Crystal	Symmetry	Case	Theory	Remark	Result
ZnRhSi2	Pmmn	-	r²SCAN	-	N(E) within ~0.2 eV of E$_{F}$ 0.281 states/eV per atom
ordered Hg$_{0.5}$Zn$_{0.5}$Se$_{0.5}$Te$_{0.5}$	#31	uniaxial [100] strain of -0.5%	Stillinger-Weber (force field)	-	strain energy 0.102 meV atom⁻¹; tension-positive uniaxial stress -0.231 GPa
Pt1 S1 Se3 Sn1	#8	-	LAK	-	calculated direct gap E$_{g}$,dir 1.640 eV
ordered Ga$_{0.625}$Al$_{0.375}$Se$_{0.625}$S$_{0.375}$	#156	at 1.5 GPa	GLLB-SC	-	m$_{h}$* (harmonic average over directions) 0.537 m₀
Cr2 Fe1 O8 Sr1	#164	+2% strain along the [11$\bar{2}$0] axis, no transverse cell relaxation	HSE12s	-	magnetic moment 0.3 μB per atom
Sc4 Se3 Sn1	#65	-	HSE	-	N(E) within ~0.2 eV of E$_{F}$ 0.307 states/eV per atom
InBAs2	Cm	-	r²SCAN	-	N(E) within ~0.4 eV of E$_{F}$ 0.089 states/eV per atom
Ag5 Li3	#123	-	PET-MAD-S 1.6 (machine-learned potential)	without LO-TO splitting	highest Γ-point phonon frequency 333 cm⁻¹